r²SCAN+U predicts that SrFeTeO6 [C2] has a mean net atomic charge of Sr from Bader analysis of 1.72 e, a mean net atomic charge of Fe from Bader analysis of 1.98 e, a mean net atomic charge of Te from Bader analysis of 3.42 e and a mean net atomic charge of O from Bader analysis of -1.19 e.
r2SCAN predicts that intermetallic TiNb2Pd [P4mm] has an absorption cross section per particle volume (C_abs/V) for a small sphere immersed in water, 400 to 700 nm of 13 μm²/μm³ and an absorption cross section per particle volume (C_abs/V) for a small sphere immersed in water, 700 to 1350 nm of 3.2 μm²/μm³.
r2SCAN gives intermetallic Sr2Au [Pnma] an average Bader volume of Sr of 24.7 Å^3 and an average Bader volume of Au of 55.1 Å^3.
r²SCAN shifted to the HSE06 gap predicts that h-BN-type ZnO [P63/mmc] has a n∞ of 1.96, an electronic contribution to the dielectric constant of 3.82, a refractive index at a wavelength of 589 nm of 2.03, a long-wavelength birefringence of 0.015, a birefringence at 589 nm of 0.005 and an Abbe's number of 14. When ZnO (P63mc) is measured, the electronic permittivity is 3.7. When ZnO (wurtzite, P63mc) is measured, the refractive index is 2 (300 K). When ZnO (zincite, P63mc) is measured, the size of the birefringence is 0.016 (at 589 nm, uniaxial positive).
r²SCAN+rVV10 predicts that C8H14B2F8N2 [P2_1/c] has an average Bader volume of C of 8.7 Å^3, an average Bader volume of H of 5.8 Å^3, an average Bader volume of B of 1.0 Å^3, an average Bader volume of N of 9.9 Å^3 and an average Bader volume of F of 15.7 Å^3.
r²SCAN+U gives Sr2CoInO5 [Cmc21] a net magnetization of 0.0 μB per atom.
r²SCAN+rVV10 gives LiSrTeBr [R-3m] a conduction-band density-of-states effective mass of 1.5 m_e, an effective density of states at the conduction band edge at 300 K of 4.5e+19 cm^-3, a gap to the next-higher conduction band of 0.25 eV, a hole effective mass mh* of 1.5 m_e, a m*_DOS,h of 2.9 m_e and a 300 K effective density of valence-band states NV of 1.3e+20 cm^-3.
r2SCAN gives intermetallic Hf5ZrZn6 [Immm] a mean net atomic charge of Hf from Bader analysis of 1.06 e, a mean net atomic charge of Zr from Bader analysis of 1.10 e and a mean net atomic charge of Zn from Bader analysis of -1.07 e.
r2SCAN gives intermetallic MoCrMn4 [F-43m] a partial DOS of Mo 4d states at EF per eV and Mo atom of 0.84, a partial DOS of Cr 3d states at EF per eV and Cr atom of 0.70 and a partial DOS of Mn 3d states at EF per eV and Mn atom of 0.53.
r²SCAN+U predicts that the cesium barium chromium fluoride CsBaCr3F12 [C2/c] has a CBM effective mass of 20.00 m_e.
r2SCAN predicts that the cerium ruthenium boride CeRu2B2 [Fddd] has a cerium 5d occupation number per atom of 2.0, an occupied Ce 5d band center relative to the Fermi level of -2.77 eV, a cerium 4f occupation number per atom of 1.1, an occupied Ce 4f band center relative to the Fermi level of -0.61 eV, a ruthenium 4d occupation number per atom of 7.2 and an occupied Ru 4d band center relative to the Fermi level of -2.84 eV.
r2SCAN predicts that intermetallic V2CuAu [P4mm] has a free-carrier plasma frequency of 1.58 eV, a root-mean-square Fermi velocity of 3.40 ×10⁵ m/s, a product of resistivity and mean free path of 71.9 ×10⁻¹⁶ Ω m², a minimum plasma frequency of 1.35 eV, a largest principal plasma frequency of 1.68 eV and a figure of merit ρλ along the optimal transport axis of 64.5 ×10⁻¹⁶ Ω m².
r²SCAN+rVV10 predicts that monoclinic TlGaS2 [C2/c] has a sulfur 3p occupation number per atom of 4.6 and a barycentre of the filled part of the S 3p band referenced to the valence band edge Ev of -2.50 eV.
r2SCAN gives Hf2Nb3Si4 [P21/c] an average Bader volume of Hf of 14.5 Å^3, an average Bader volume of Nb of 14.8 Å^3 and an average Bader volume of Si of 18.6 Å^3.
r2SCAN predicts that EuPdH3 [Pm-3m] has a principal EFG component Vzz at the Eu site of 0.00 ×10²¹ V/m², a principal EFG component Vzz at the Pd site of 0.00 ×10²¹ V/m², a principal EFG component Vzz at the H site of 0.30 ×10²¹ V/m², an EFG asymmetry parameter η at the H site of 0.00, a H quadrupolar coupling magnitude of 0.021 MHz and a frequency of the uppermost H NQR line of 0.015 MHz.
GW (G₀W₀@r²SCAN) predicts that the scandium indium sulfide ScInS3 [Cmc2_1] has a calculated VBM–CBM gap of 3.2 eV.
HSE06 gives the strontium magnesium tungsten nitride Sr2MgWN4 [Pmmn] a calculated VBM–CBM gap of 2.7 eV.
r2SCAN predicts that intermetallic La2Ir4AlSn3 [P-4m2] has an average Bader volume of La of 21.7 Å^3, an average Bader volume of Ir of 26.3 Å^3, an average Bader volume of Al of 8.2 Å^3 and an average Bader volume of Sn of 18.6 Å^3.
HSE06 gives the rubidium scandium uranium sulfide Rb3Sc2US6 [C2/m] a calculated minimum direct band gap of 0.73 eV.
r2SCAN gives Ti2Ga3Al [Cmmm] an average imaginary part of the interband relative permittivity (800–2500 nm) of 33.
r2SCAN gives the hafnium titanium tantalum nitride Hf2Ti3TaN6 [C2/m] an average Bader volume of Hf of 10.4 Å^3, an average Bader volume of Ti of 8.1 Å^3, an average Bader volume of Ta of 11.2 Å^3 and an average Bader volume of N of 11.5 Å^3.
r2SCAN predicts that BaPdPtSn2 [P4/nmm] has a D_calc of 9.24 g cm⁻³.
r2SCAN predicts that the sodium strontium tantalum sulfide NaSr3TaS6 [R-3c] has a principal EFG component Vzz at the Na site of -0.79 ×10²¹ V/m², an EFG asymmetry parameter η at the Na site of 0.00, a Na quadrupolar coupling magnitude of 1.98 MHz, a frequency of the uppermost Na NQR line of 0.988 MHz, a principal EFG component Vzz at the Sr site of -3.81 ×10²¹ V/m² and an EFG asymmetry parameter η at the Sr site of 0.23.
r2SCAN predicts that intermetallic Ca3Pt7Ga2 [R-3m] has an E_f of -1.0 eV per atom.